Computed values

## GaCo2Tm6 (Immm, orthorhombic)
DFT-r2SCAN results
formation energy per atom: -0.29 eV/atom

## BeHBr (Cmc2_1, orthorhombic)
r²SCAN+rVV10 results
Bader partial charge averaged over Be sites: 1.68 e
Bader partial charge averaged over H sites: -0.86 e
Bader partial charge averaged over Br sites: -0.82 e

## Ni4Sc3As4 (Pm, monoclinic)
DFT-r2SCAN results
formation energy per atom: -0.90 eV/atom

## In2Ga3 (R-3m)
DFT-r2SCAN results
5s orbital population per In atom (occupied states): 1.3
mean energy of the filled indium 5s states measured from the Fermi level: -4.32 eV
5p orbital population per In atom (occupied states): 1.6
mean energy of the filled indium 5p states measured from the Fermi level: -3.84 eV
4s orbital population per Ga atom (occupied states): 1.2
mean energy of the filled gallium 4s states measured from the Fermi level: -5.42 eV